formula, space group, case, functional, result
Sc4Ni2IrCu(0001), "R-3m, #166", "top layer a half-occupied layer of Cu, then Sc", DFT-r2SCAN, outer atoms move out from slab middle (Cu) -0.34 Å
Ba3HfSn2O9(01-12), "P-3m1, #164", "top layer a half-occupied layer of O, then BaSnO, 2 O and BaHfO", DFT-r2SCAN, outer atoms move out from slab middle (O) 0.39 Å
MnSeO4·5H2O(01-1), "P-1, #2", "top layer H (out of OH2), then H, O, OH (out of O2H), H, O (out of O2H), O, SeH2, OH (out of OH2) and H", r2SCAN+U+rVV10, outer atoms move out from slab middle (H) 0.08 Å
CsDyCdTe3(011), "Cmcm, #63", "top layer Cd, then Te", r2SCAN+rVV10, outer atoms move out from slab middle (Cd) -0.30 Å